Formula  System  Theory  Remark  BE(Ru 3d5/2) relative to the Fermi edge with single-line experimental calibration [eV]  Ru 3d5/2 CLS relative to the substrate component [eV]
Ru(0001) with 1 ML of H in fcc sites  surface Ru atom (bonded to 9 Ru, and to F of the adsorbate; level with the adsorbate-free surface's top heavy atom) beside reacted ClF3 (split into ClF2 (on Ru) and F (on Ru)), adsorbed at an areal density of 0.99/nm²  RPBE ΔSCF on r2SCAN+rVV10 geometries  its lab check passed, but had no case like this; other products may be lower  280.14  0.15